{"formula": "gaseous FeF2(CO)4", "case": "name: tetracarbonyldifluoroiron", "xc": "r2SCAN-D4//ωB97X-D3(BJ)", "remark": "not checked against measurements; a ground state's spin is unsure; a species has a lower, looser form", "vertical electron affinity (VEA) [eV]": 1.15, "adiabatic electron affinity (rearranged anion) [eV]": 2.62}
{"formula": "ordered Mg0.5Zn0.5Se", "sg": "P-4m2, No. 115", "case": "Y_Mg defect, alloy with ordered site occupancies", "xc": "r2SCAN+rVV10", "Bader charge on Y for defect charge state q = +1 [e]": 1.95}
{"formula": "hydroxylated α-cristobalite SiO2(101) (single silanols, 4.9 OH/nm²)", "case": "reaction O-H* + AlMe2Cl → O-AlMe2* + HCl (first ligand exchange), simulation box cross-sectional area: 1.63 nm2", "xc": "r2SCAN+rVV10", "remark": "this method missed its lab check on barriers", "Ea (from the adsorbed state) [eV]": 0.65, "energy of the activated complex with the isolated reactants taken as zero [eV]": -0.81, "barrier for the reverse step from an intermediate [eV]": 0.54, "overall energy barrier including desorption (largest rise from any state to a subsequent one) [eV]": 0.68}
{"formula": "CuAu-I ordered In0.5Ga0.5As", "sg": "P-4m2, No. 115", "case": "Rh_Ga defect, N↑ − N↓ equivalent to 1 μB at q = +1 and 2 μB at q = 0", "xc": "r²SCAN", "remark": "the spin is unsure; such barriers missed their lab check, and real ones can be far lower", "classical activation energy for electron capture at charge +1, from the CC diagram [eV]": 0.00, "Marcus activation energy for electron capture by the defect in charge state +1 [eV]": 0.00, "activation barrier for capture of a hole at charge 0, Marcus model [eV]": 0.02}
{"formula": "hydroxylated α-Al2O3(0001), with 15.3 bridging OH per nm²", "case": "band of the Mo-F stretch of F bonded to Mo (the lower in wavenumber of 2 such; one mode per cell) at the reacting site after the step O-H* + MoF6 → O-MoF5* + HF, 1.4 nm² cell", "xc": "r2SCAN+rVV10", "remark": "not checked against measurements; the product may have lower forms; less sure, as it couples to atoms that were held", "infrared intensity per cell for polarization perpendicular to the surface [km/mol]": 6.1}
{"formula": "polar orthorhombic hafnia", "sg": "Pca21, No. 29", "case": "Ti_Hf defect, charge -1, spin 1/2, about C1 symmetry, nucleus: Ti with 7 O at 2.03 to 2.39 Å, part of the defect and with the most spin", "xc": "r2SCAN on HSE06 geometries", "remark": "transition-metal guests' couplings missed their lab check; the electron may be partly the host's own; the orbital term is left out, and may be large; in a test radical the isotropic part was over 25% off the all-electron value", "A_dip(⁴⁷Ti) (A∥ = A_iso + 2A_dip) [MHz]": 16.6}
{"formula": "bare Ir(111) surface", "case": "ordered monolayer of the amine C8H19N (R-NH2 → RNH2*, R = octyl), molecular coverage 5.24 nm⁻², 1 per periodic cell", "xc": "rev-vdW-DF2", "remark": "this kind of calculation missed its lab check; such tilts were far too large", "chain tilt angle from the surface normal [degrees]": 14}
{"formula": "a-In-Ga-O (cation ratio In:Ga = 2:1)", "case": "In atom (with a share of the trapped electrons; neighbours O at 2.07, 2.12 and 2.21 Å; nearest metal Ga at 2.58 Å; 1.93 Å from the defect) at an O vacancy holding one H (charge -1; as H on metal; the missing O was bonded to 2 In and 2 Ga; nearest metals In at 1.9 Å, Ga at 1.9 Å, Ga at 2.1 Å, In at 2.6 Å and Ga at 3.5 Å)", "xc": "r2SCAN ΔSCF", "remark": "not checked against measurements; a learned potential made the glass; metals trap two of the electrons, and in HSE06 such forms are almost never as stable as charge +1; without the cell's charged background, about 0.2 eV higher per unit of positive charge", "In 3d core-level shift (CLS) from the mean In binding energy in the pristine film [eV]": -0.36}
{"formula": "amorphous In-Ga-Zn-O (In:Ga:Zn = 1:2:1)", "case": "In atom (with a share of the trapped electrons; neighbours O at 2.11, 2.11 and 2.24 Å; nearest metal In at 2.91 Å; 3.6 Å from the defect) at an O vacancy holding one H (charge -1; as H on metal; the missing O was bonded to 1 In and 2 Ga; nearest metals Ga at 1.9 Å, Ga at 1.9 Å, Zn at 3.0 Å, Ga at 3.1 Å and Ga at 3.2 Å)", "xc": "LAK ΔSCF on r2SCAN geometries", "remark": "not checked against measurements; a learned potential made the glass; it may ionize in a larger cell; metals trap two of the electrons, and in HSE06 such forms are almost never as stable as charge +1; includes a lasting rearrangement of the glass; without the cell's charged background, about 0.2 eV higher per unit of positive charge", "In 3d core-level shift (CLS) from the mean In binding energy in the pristine film [eV]": -0.78}
{"formula": "the gas-phase protolysis Ta((CH3)3CN)(N(CH3)2)3 + H2O2 → Ta((CH3)3CN)(N(CH3)2)2(OOH) + HN(CH3)2", "xc": "ωB97M-V//ωB97X-D3(BJ)", "Eckart tunnelling correction κ for the highest-energy TS at 100 °C": 1, "Eckart tunnelling correction κ for the highest-energy TS at 200 °C": 1, "Eckart tunnelling correction κ for the highest-energy TS at 300 °C": 1, "Eckart tunnelling correction κ for the highest-energy TS at 400 °C": 1}
{"formula": "a-Ga-Zn-O (cation ratio Ga:Zn = 5:1)", "case": "Zn atom (bonded to 4 O; 3.88 Å from the defect) at an O vacancy holding one H (charge +1; as H on metal; the missing O was bonded to 3 Ga; nearest metals Ga at 1.6 Å, Ga at 1.9 Å, Ga at 2.3 Å, Ga at 3.2 Å and Ga at 3.6 Å)", "xc": "LAK on r2SCAN geometries", "remark": "such values missed their lab check; a learned potential made the glass; includes a lasting rearrangement of the glass", "⁶⁷Zn C_Q [MHz]": -23.4}
{"formula": "substitutional H on an O site in amorphous indium magnesium oxide (In/Mg = 5/1)", "case": "+1 charge state, H–In bond lengths 1.84 Å and 2.08 Å, shortest H···O distance 2.72 Å", "xc": "r²SCAN", "remark": "a learned potential made the glass; this method's wavenumbers just missed their lab check", "highest harmonic vibrational frequency of H [cm-1]": 1445, "q_Bader(H) [e]": -0.47}